Calculations on diffusion of the pair of substitutional As and a vacancy on Si sites along the Σ9 (221)[1-10] symmetric tilt grain boundary in diamond-cubic Si (charge state of the defect: 0) with DD-PBE0 (remark: not checked against measurements) yield an energy of the segregated defect minus that of the same defect in bulk Si of -0.52 eV.